{"formula": "near-interface V_As at the cation-terminated In0.5Ga0.5As(001)/Al2O3 interface", "case": "2.0 Å into the In0.5Ga0.5As from interface 1, the upper cation-terminated (001) face of In0.5Ga0.5As against Al2O3, at a site bonded to 2 Ga + 2 In", "xc": "HISS", "remark": "one site in one model; a metastable level in HSE06; the same calculation in HSE06 missed its lab check", "E(+3/+2) − EV, with EV of In0.5Ga0.5As [eV]": 0.36}